Computed values

We ran r2SCAN+rVV10 with HSE06 band edges on the tetragonal SnF4(001)/cubic GaAs(100) heterojunction and found that its valence offset (film less substrate) is -4.92 eV and its conduction offset (film less substrate) is -0.683 eV.
We ran r2SCAN+rVV10 on cubic TiN(100)/tetragonal WB(001) and found that its work of separation is 3.77 J/m², its shortest distance across is 2.12 Å and its contact potential is -1.67 eV.
We ran r2SCAN+rVV10 on fluorite CaF2(111)/monoclinic LuNbO4(22-1), fit 2 and found that its work of separation is 1.25 J/m², its shortest distance across is 2.13 Å and its interface dipole is -1.11 eV.
We ran r2SCAN+rVV10 on fcc Ag(111)/4H-CdBr2(0001) [4H polytype], fit 2 (remark: this method failed a lab check: work of separation) and found that its work of separation is 0.365 J/m².